DFT results

According to DFT-PBE, a neutral Va_Zr center in trigonal ZrNbN2 (P-3m1) (32 atoms/cell) has an electronic DOS in a window of about ±0.4 eV centered on the Fermi energy of 0.336 states/eV per atom.
At the DFT-r2SCAN level, a neutral O interstitial in Ag5CuSn2 (Pmm2) (32-atom cell) shows an electronic DOS in a window of about ±0.4 eV centered on the Fermi energy of 0.255 states/eV per atom.